Compound, Space group, System, Theory, Result
Ti5SnSi2, "I4/mcm, No. 140", 119Sn Mössbauer spectrum, DFT (r2SCAN), isomer shift against CaSnO3 or SnO2 (Sn) 1.65 mm/s; quadrupole splitting (Sn) -0.35 mm/s; field gradient Vzz (Sn) 4.26 ×10²¹ V/m²; field gradient's asymmetry (Sn) 0.00
BaAg2SnGe, "P4/nmm, No. 129", -, DFT (r2SCAN), states at Fermi level with spin-orbit coupling 0.44 per eV per atom